Simulation summary

At the r2SCAN+rVV10 level, the short-circuited W(110)/Pca2_1-ZrO<sub>2</sub>(001)/W(110) heterostructure (8 cation planes thick, bcc W strained to fit the film, abrupt single-domain model, polarization counted from cubic fluorite, with 1 O added for each outermost cation at its top interface, polarized away from the top interface, at the interface that the polarization points toward) (remark: not checked against measurements) shows an areal density of O(film)–W(electrode) contacts of 8.8 per nm², a shortest O(film)–W(electrode) distance of 1.99 Å, a mean contact distance between the film's oxygen and the electrode's tungsten atoms of 2.07 Å, an areal density of Zr(film)–W(electrode) contacts of 28.8 per nm², a shortest Zr(film)–W(electrode) distance of 2.84 Å and a mean contact distance between the film's zirconium and the electrode's tungsten atoms of 3.26 Å.

At the HSE06-D3(BJ)//r2SCAN+rVV10 level, the reaction Zr(NMe2)4 → Zr(NMe2)3* + NMe2* (dissociative adsorption) on bare α-Al2O3(0001) (1.37 nm² cell) (remark: not checked against measurements) shows a reactant adsorption energy (negative if bound) of -6.66 eV and a ΔE from the isolated reactants to the product at the lowest-energy site found of -6.51 eV.